Calculated properties

[RPBE//r²SCAN+rVV10] low-cristobalite SiO2(101) carrying 4.9 NH2 per 100 Å², reaction N-H* + ZrCp(NMe2)3 → N-Zr(C5H5)(NMe2)2* + HNMe2 (first ligand exchange), 1.63 nm² cell (remark: r2SCAN+rVV10 missed its lab check on barriers; the surface is metastable, as it has a lower form): activation energy from the adsorbed state = 0.96 eV, relative energy of the TS (separated reactants = 0) = 1.53 eV, reverse activation energy relative to the adsorbed products = 0.39 eV, largest energy rise from any state to any later state along the reaction coordinate, including product desorption = 1.53 eV
[rev-vdW-DF2//r²SCAN+rVV10] Ge(100)-(2×1) with 0.5 ML SH and 0.5 ML H, one of each per dimer, every SH on the same side of the dimer row, reaction S-H* + AlMe3 → S-AlMe2* + CH4 (first ligand exchange), 1.28 nm² cell (remark: r2SCAN+rVV10 missed its lab check on barriers): activation energy from the adsorbed state = 0.53 eV, saddle-point energy relative to the separated reactants = -0.19 eV, reverse activation energy from the adsorbed products = 1.92 eV, overall barrier height, largest energy difference between any state and a later, higher one, counting desorption = 0.53 eV